Computed values

monoclinic potassium plutonium bromide (KPuBr5) (space group C2/c)
functional: r2SCAN+U
theoretical minimum vertical gap between the valence and conduction bands: 1.03 eV
theoretical energy gap including spin-orbit interaction: 1.00 eV

NpO2 (space group Fm-3m)
functional: HSE06 hybrid DFT
theoretical minimum vertical gap between the valence and conduction bands: 3.00 eV

cubic cadmium cobalt selenide (CdCo2Se4) (space group Fd-3m)
functional: HSE06 hybrid DFT
theoretical minimum vertical gap between the valence and conduction bands: 1.73 eV
theoretical energy gap including spin-orbit interaction: 0.86 eV
theoretical smallest direct gap including spin–orbit coupling (SOC): 1.58 eV

orthorhombic Co2SeO3F2 (space group Pnma)
functional: HSE06 hybrid DFT
theoretical minimum vertical gap between the valence and conduction bands: 4.89 eV